First-principles data

gas-phase abstraction TS for Nb(CH3O)5 + O → Nb(CH3O)4(HCHO) + OH, triplet path
functional: ωB97X-D3(BJ)
net spin population on the first reactant's atoms: 0.84

product complex of the gas-phase oxygen transfer IrCp + N2O → IrOCp + N2, triplet
functional: ωB97X-D3(BJ)
net spin population on the first reactant's atoms: 1.00